Simulation summary

Fe diffusion in bulk fcc Al by GGA-PBEsol (remark: the same calculation in r2SCAN missed its lab check) => migration barrier of the pair of substitutional Fe and a vacancy on Al sites 1.50 eV, migration barrier of the Fe interstitial or interstitialcy 1.20 eV